First-principles data

compound; method; remark; result
amorphous Te51Ge25As24; r2SCAN+rVV10; a learned potential made the glass; "harmonic heat capacity (100 K) 0.186 J/(g K); harmonic heat capacity (150 K) 0.214 J/(g K); harmonic heat capacity (200 K) 0.227 J/(g K); harmonic heat capacity (250 K) 0.233 J/(g K); harmonic heat capacity (300 K) 0.237 J/(g K); harmonic heat capacity (400 K) 0.241 J/(g K)"
amorphous Al2O3-Y2O3 (36 mol% Y2O3, balance Al2O3); r2SCAN+rVV10; a learned potential made the glass; "harmonic heat capacity (100 K) 0.210 J/(g K); harmonic heat capacity (150 K) 0.339 J/(g K); harmonic heat capacity (200 K) 0.446 J/(g K); harmonic heat capacity (250 K) 0.531 J/(g K); harmonic heat capacity (300 K) 0.595 J/(g K); harmonic heat capacity (400 K) 0.682 J/(g K)"
Co31Ni26Fe23B20 glass; r²SCAN; a learned potential made the glass; "harmonic heat capacity (100 K) 0.233 J/(g K); harmonic heat capacity (150 K) 0.328 J/(g K); harmonic heat capacity (200 K) 0.385 J/(g K); harmonic heat capacity (250 K) 0.421 J/(g K); harmonic heat capacity (300 K) 0.445 J/(g K); harmonic heat capacity (400 K) 0.472 J/(g K)"
amorphous B18C64Si18 (ρ = 2.051 g/cm³); r2SCAN+rVV10; a learned potential made the glass; "harmonic heat capacity (100 K) 0.197 J/(g K); harmonic heat capacity (150 K) 0.373 J/(g K); harmonic heat capacity (200 K) 0.546 J/(g K); harmonic heat capacity (250 K) 0.702 J/(g K); harmonic heat capacity (300 K) 0.839 J/(g K); harmonic heat capacity (400 K) 1.06 J/(g K)"
amorphous SnO2-Al2O3 (molar ratio 80.2:19.8); r2SCAN+rVV10; a learned potential made the glass; "harmonic heat capacity (500 K) 0.525 J/(g K); harmonic heat capacity (600 K) 0.546 J/(g K)"
amorphous SnO2-Ga2O3-Al2O3 (molar ratio 71:18.7:10.3); r2SCAN+rVV10; a learned potential made the glass; "harmonic heat capacity (100 K) 0.167 J/(g K); harmonic heat capacity (150 K) 0.258 J/(g K); harmonic heat capacity (200 K) 0.331 J/(g K); harmonic heat capacity (250 K) 0.387 J/(g K); harmonic heat capacity (300 K) 0.429 J/(g K); harmonic heat capacity (400 K) 0.483 J/(g K)"
amorphous Al2O3-doped SnO2 (12.4 mol% Al2O3); r2SCAN+rVV10; a learned potential made the glass; "harmonic heat capacity (100 K) 0.158 J/(g K); harmonic heat capacity (150 K) 0.245 J/(g K); harmonic heat capacity (200 K) 0.315 J/(g K); harmonic heat capacity (250 K) 0.369 J/(g K); harmonic heat capacity (300 K) 0.409 J/(g K); harmonic heat capacity (400 K) 0.462 J/(g K)"
Ta51Ti49 glass; r²SCAN; "a learned potential made the glass; some cells are partly ordered"; "harmonic heat capacity (500 K) 0.211 J/(g K); harmonic heat capacity (600 K) 0.213 J/(g K)"
amorphous La2O3-doped HfO2 (4.7 mol% La2O3); r2SCAN+rVV10; a learned potential made the glass; "harmonic heat capacity (100 K) 0.118 J/(g K); harmonic heat capacity (150 K) 0.174 J/(g K); harmonic heat capacity (200 K) 0.217 J/(g K); harmonic heat capacity (250 K) 0.250 J/(g K); harmonic heat capacity (300 K) 0.274 J/(g K); harmonic heat capacity (400 K) 0.304 J/(g K)"
amorphous ZrO2-TiO2-Bi2O3 (molar ratio 69.5:23.5:7); r2SCAN+rVV10; a learned potential made the glass; "harmonic heat capacity (100 K) 0.173 J/(g K); harmonic heat capacity (150 K) 0.269 J/(g K); harmonic heat capacity (200 K) 0.344 J/(g K); harmonic heat capacity (250 K) 0.398 J/(g K); harmonic heat capacity (300 K) 0.437 J/(g K); harmonic heat capacity (400 K) 0.487 J/(g K)"
amorphous Zn63In26Sn11 oxide; r2SCAN+rVV10; a learned potential made the glass; "harmonic heat capacity (100 K) 0.202 J/(g K); harmonic heat capacity (150 K) 0.288 J/(g K); harmonic heat capacity (200 K) 0.352 J/(g K); harmonic heat capacity (250 K) 0.398 J/(g K); harmonic heat capacity (300 K) 0.430 J/(g K); harmonic heat capacity (400 K) 0.470 J/(g K)"
amorphous TiO2-Nb2O5 (molar ratio 82.4:17.6); r2SCAN+rVV10; a learned potential made the glass; "harmonic heat capacity (500 K) 0.718 J/(g K); harmonic heat capacity (600 K) 0.746 J/(g K)"
amorphous Fe85P15; r²SCAN; a learned potential made the glass; "harmonic heat capacity (500 K) 0.463 J/(g K); harmonic heat capacity (600 K) 0.468 J/(g K)"
amorphous Hf0.75Sr0.19Al0.06O1.12N0.44; r2SCAN+rVV10; a learned potential made the glass; "harmonic heat capacity (500 K) 0.326 J/(g K); harmonic heat capacity (600 K) 0.336 J/(g K)"
amorphous Si0.79Al0.21O1.35N0.36; r2SCAN+rVV10; a learned potential made the glass; "harmonic heat capacity (500 K) 0.975 J/(g K); harmonic heat capacity (600 K) 1.04 J/(g K)"
amorphous Hf0.7La0.3O0.74N0.74; r2SCAN+rVV10; a learned potential made the glass; "harmonic heat capacity (100 K) 0.122 J/(g K); harmonic heat capacity (150 K) 0.172 J/(g K); harmonic heat capacity (200 K) 0.210 J/(g K); harmonic heat capacity (250 K) 0.237 J/(g K); harmonic heat capacity (300 K) 0.257 J/(g K); harmonic heat capacity (400 K) 0.283 J/(g K)"